Calculated properties

Within PBEsol, a 4-atom In cluster on bare rutile TiO2(110) (unreacted with the surface) (remark: the same calculation in r2SCAN+rVV10 missed its lab check; a larger cell may hold a lower, longer shape; depends on the slab's thickness) is found to have an energy of the heaped or upright form relative to the flat-lying form of 0.32 eV. In_5 on hydroxylated monoclinic HfO₂(1̄11), terminal OH density 2.3 nm⁻², bridging OH density 2.3 nm⁻² (unreacted on the surface) was studied in PBEsol (remark: the same calculation in r2SCAN+rVV10 missed its lab check; the flat form isn't level), where its energy of the heaped or upright form relative to the flat-lying form equals -0.14 eV.